First-principles data

crystal & symmetry & theory & calculated onset above band gap [eV] & onset of direct absorption at 10 per μm [eV] & direct absorption at 589 nm [per μm] & efficiency of an ideal solar cell 0.5 μm thick by direct absorption [%] \\
\hline
TlScSeS & R3m & r2SCAN+rVV10 shifted to the HSE06 gap & 1.82 & 3.00 & 0.00 & 2.2 \\